Calculated properties

OH-terminated amorphous SiO2 (4.1 OH nm⁻²), reaction O-[C4H12NSi]* + MoF6 → O-MoF5* + [C4H12NSi]F at a full inhibitor layer of bis(dimethylamino)dimethylsilane (bound by SiMe2(NMe2)2 + H* → SiC4H12N* + C2H7N; 2.1 per nm²), simulation cell cross-section 1.45 nm²; optB88-vdW//r²SCAN+rVV10 (remark: not checked against measurements; its electronic state is in doubt; one patch of a glass that a learned potential made; the slab has a lower form); ΔE, separated reactants → separated products: 0.16 eV
monoclinic hafnium(IV) oxide, N interstitial next to a substitutional Si impurity at the Hf site (N_i–Si_Hf), charge state +1; DFT (r2SCAN) (remark: such values missed their lab check); initial-state ΔBE(O 1s) vs. defect-free crystal (single atom at r = 3.9 Å from defect center): 0.05 eV; initial-state ΔBE(O 1s) vs. defect-free crystal (single atom at r = 4.0 Å from defect center): 0.20 eV; initial-state ΔBE(O 1s) vs. defect-free crystal (single atom at r = 4.3 Å from defect center): 0.44 eV
wurtzite Al0.75Sc0.25N:Ti with 18.8% cation-site substitution and 6.25% of cation sites vacant for charge compensation, zero pressure, one Al24Sc12Ti9N48 SQS; hybrid DFT (HSE06) (remark: the same calculation in r2SCAN+rVV10 missed its lab check); ε∞ perpendicular to c: 5.35; ε∞ parallel to c: 5.66
Si(100)-(2×1) with H-Si-Si-H surface dimers (one H per dimer atom), reaction Si-H* + butanal → Si-(butanal·H)*, simulation cell cross-section 1.18 nm²; optB88-vdW//r²SCAN+rVV10 (remark: not checked against measurements); ΔE, separated reactants → adsorbed products: -1.82 eV
3C-SiC (space group F-43m), Mo on Si's site, charge +2, no free-carrier scattering, 1e20 defects/cm³; PBEsol (partly with r²SCAN force constants) + T-matrix and Boltzmann transport (remark: the same calculation in r2SCAN missed its lab check on dopants that give free carriers; the defect's scattering is probably a little low; may not be converged in the phonon mesh; from a small supercell, whose images affect the defect strongly); phononic thermal conductivity kph at 200 K: 255 W/m-K; phononic thermal conductivity kph at 400 K: 145 W/m-K; phononic thermal conductivity kph at 600 K: 105 W/m-K
amorphous oxide with a metal composition of In:Ga:Zn = 2:1:3, O atom (neighbours Ga at 1.93 Å (which has 5 O), Zn at 1.97 Å (4 O), Zn at 2.05 Å (4 O); 2.64 Å from the defect) at interstitial H (charge 0; as H on metal; nearest metals Zn at 1.7 Å, Zn at 1.7 Å, Zn at 2.6 Å, Zn at 2.8 Å and Zn at 3.1 Å); HSE06 on r²SCAN geometries (remark: a learned potential made the glass; this form is never the stable one in HSE06); ¹⁷O Fermi contact term: -24.7 MHz; ¹⁷O HFC tensor principal value of least magnitude: 4.3 MHz; oxygen-17 principal hyperfine parameter A of intermediate magnitude: 4.6 MHz; largest-magnitude ¹⁷O A-tensor principal component: -82.9 MHz
Cr-doped tetragonal (P42/nmc) Hf0.5Zr0.5O2 with Cr on 18.8% of cation sites and compensating vacancies on 4.69% of O sites, zero pressure, one Hf13Zr13Cr6O61 SQS; DFT (r2SCAN) (remark: not checked against measurements; the tetragonal cell is distorted, and is tetragonal only on average); pseudocubic short-axis length: 5.052 angstrom; intermediate pseudocubic lattice constant: 5.059 angstrom; longest pseudocubic axis: 5.192 angstrom
perovskite-type SrTiO3 in which hafnium replaces 1 of the titanium atoms in 4 formula units, (110) epilayer with -2% biaxial strain, sp. gr. P1, pseudocubic a ≤ b; DFT (PBEsol) (remark: the same calculation in r2SCAN+rVV10 missed its lab check; for one orientation of the dopants; the cell is polar, so this may be a frozen ferroelectric's response; r2SCAN+rVV10 missed a lab check of how strain shifts anatase's soft mode; omits the quantum motion that keeps real SrTiO3 non-polar); soft TO mode frequency for E ∥ a: 51 cm⁻¹; soft-mode frequency (E ∥ b): 145 cm⁻¹; soft-mode frequency along the c axis: 64 cm⁻¹; relative weight of the soft mode in the phonon part of the permittivity (E ∥ a): 0.11; ratio of the soft-mode dielectric strength to the ionic permittivity along b: 0.13; Δε_soft/ε_ion along c: 0.87
gaseous Al(SiCl3)Cl2⁻, doublet, anion of: dichloro(trichlorosilyl)aluminium; ωB97X-D3(BJ); r(Al-Si): 2.465 angstrom; Al–Cl distance (center to ligand): 2.178 angstrom; chlorine–aluminum–chlorine angle: 110 degrees; angle between the Al–Cl and Al–Si bonds: 105 degrees
Nb5N6 (space group P63/mcm), r2SCAN structure; r²SCAN + SOC; ρ₀λ product along a (constant mean free path approximation): 21.1 ×10⁻¹⁶ Ω m²; product of bulk resistivity and electron mean free path for current along c, with constant mean free path: 15.1 ×10⁻¹⁶ Ω m²; ρλ product (constant mean free path, from the direction-averaged conductivity): 18.6 ×10⁻¹⁶ Ω m²
single gas-phase pair of neutral Be and Ru atoms, for the lowest-energy unrestricted determinant found; scalar-relativistic r²SCAN; S² expectation value at an internuclear distance of 0.125 Å: 0.00; S² expectation value at an internuclear distance of 0.15 Å: 0.00; S² expectation value at an internuclear distance of 0.2 Å: 0.00; S² expectation value at an internuclear distance of 0.25 Å: 0.00; S² expectation value at an internuclear distance of 0.3 Å: 0.00; S² expectation value at an internuclear distance of 0.35 Å: 0.00
pristine surface of amorphous InGaZnO4, surface O atom (bonded to H, Ga and In; level with the adsorbate-free surface's top heavy atom) beside reacted HCOOH (split into CHO2 (on In and Zn) and H (on O)), θ = 0.86 nm⁻²; PBEsol ΔSCF on r²SCAN+rVV10 geometries (remark: its lab check passed, but had no case like this; one small patch, and a learned potential made the glass; other products may be lower); O 1s XPS binding energy referred to the vacuum level of the surface before adsorption and calibrated to a single measured peak: 538.59 eV; O 1s chemical shift referenced to the substrate's own O 1s line: 2.51 eV